First-principles data

At the r2SCAN+rVV10 level, Li/V co-doped rocksalt AlN with 12.5% Li and 12.5% V on the cation sites (cell and ions relaxed to zero stress, single Al36Li6V6N48 SQS cell) shows an effective coordination number of N of 5.6 and a mean bond length of N of 2.012 Å.
At the r2SCAN ΔSCF on r2SCAN+rVV10 geometries level, a Zn atom (in HOZn; bonded to O, and to 2 O of the surface) of the adsorbed product of the step O-ZnEt* + H2O → O-Zn(OH)* + C2H6 (earlier: ZnEt2 binds at O-H and loses Et as C2H6) on hydroxyl-terminated bixbyite In2O3(111) with 3.4 bridging OH groups per square nanometer (coverage 0.56 × 10¹⁴ cm⁻²) (remark: its lab check passed, but had no case like this; its calibration, in a metal, may not carry over; the product may have lower forms) shows a core-level Zn 2p3/2 binding energy (from the vacuum level of the adsorbate-free surface, calibrated to one measured line) of 1026.71 eV.
At the ωB97M-V/SMD//B3LYP-D4 level, the second transition state of attack by aqueous HF with H3O⁺ on the SiGe model cluster GeH(SiH3)2-SiH3 (Ge–Si cleavage pathway) (3 further explicit waters, etchant at 1 mol/L, its parts already together, dissociative path; at this point: Ge-F forms) shows a Ge-Si Wiberg bond order (bond to the leaving group) of 0.12, an intrinsic atomic orbital charge on the central Ge of 0.42 e, an intrinsic atomic orbital charge on the leaving Si of 0.72 e and a Ge-F Wiberg bond order (forming bond) of 0.13.
According to LC-ωPBE-D3(BJ)/SMD//B3LYP-D4, the NH3-assisted Ge-Si hydrolysis step in aqueous etching of SiGe (modeled by the GeH3-SiH3 cluster) (direct mechanism with no adduct intermediate, 3 additional explicit waters, etchant concentration 1 mol/L) (remark: this method missed its lab check; the change with temperature is unreliable; rough, as its top isn't a saddle; ωB97M-V's barriers for Ge and SiGe are far above those from measured etch rates) has a log10 of the Eyring rate per bond in s⁻¹ (80 °C, 1 mol/L of etchant) of -12.4.
At the harmonic transition-state theory on r2SCAN+rVV10//rev-vdW-DF2 level, the reaction SiH3N(CH3)2* → SiH2N(CH3)2* + H* on Si-terminated IrSi(011) (axes b < a < c) precovered with 3.8 PF3 per nm² (periodic surface cell of 1.57 square nanometres) (remark: the same calculation in rev-vdW-DF2 missed its lab check on clean surfaces' barriers; the layer rearranges into a higher form than its reference, and a lower one may exist; any barrier to entering the layer is left out; may be too fast, as any rise to the separated fragments isn't counted) shows a log10 of the reaction probability per collision from the gas (300 °C, if the layer doesn't block it) of -2.7.
According to HISS, the vacancy-H pair (V_Hf–H_i) in monoclinic HfO2 (space group P2_1/c) (total magnetic moment 1 μB for q = 0 and 0 μB for q = -1) (remark: this method missed its lab check) has a transition level above valence band (0/-1) of 2.25 eV and a transition level below conduction band (0/-1) of 4.32 eV.
According to DFT (r2SCAN), the Mn-N pair (Mn_Ga–N_i) in GaN (charge -1, Cs symmetry, local vibrational mode: the 3rd highest of 3, in a phonon gap) (remark: its lab check passed, but had no case like this) has a harmonic wavenumber of 436 cm-1, a harmonic wavenumber (¹⁵N in place of ¹⁴N at the defect's N) of 431 cm-1 and a harmonic wavenumber (¹⁵N in place of ¹⁴N at an N 1.43 Å from the defect's N) of 430 cm-1.
According to r2SCAN on r2SCAN+rVV10 geometries, a surface Ni atom (bonded to 4 Si, and to 2 C of the adsorbate; 0.3 Å above the adsorbate-free surface's top heavy atom) beside intact adsorbed pyrrole on NiSi(010) (clean surface, Pnma indexing, b = shortest axis) (coverage 0.89 × 10¹⁴ cm⁻²) (remark: the thin slab distorts; the surface is metastable, as it has a lower form) has a Bader charge of Ni (ground state) of -0.29 e and a Bader charge of Ni (with the core hole, counting its charge) of 0.03 e.